* SnBrCl in P6₃mc: HSE06 calculated band gap Eg 3.63 eV
* WOsPt in Pnma: r2SCAN ΔEf -0.15 eV/atom
* Be₄Hf₂O in P6̄m2: r2SCAN ΔEf -0.81 eV/atom
* PaAcO₄ in Pmmn: HSE06 calculated band gap Eg 4.55 eV